r2SCAN run on amorphous In-Ga-Zn-O (In:Ga:Zn = 2:1:1), Zn atom (bonded to 4 O at 1.94 to 2.07 Å), non-defective cell, melt-quench realization 4 (remark: such values missed their lab check; a learned potential made the glass) finished: ⁶⁷Zn NQCC (C_Q) = -19.8 MHz, η_Q = 0.69
r2SCAN with semicore states run on amorphous In-Ga-Zn oxide (In:Ga:Zn = 2:1:2), Zn atom (bonded to 4 O at 1.94 to 2.08 Å) (the lower in coupling of 2 such), defect-free, quenched sample 1 (remark: such values missed their lab check; a learned potential made the glass) finished: ⁶⁷Zn NQCC (C_Q) = 17.6 MHz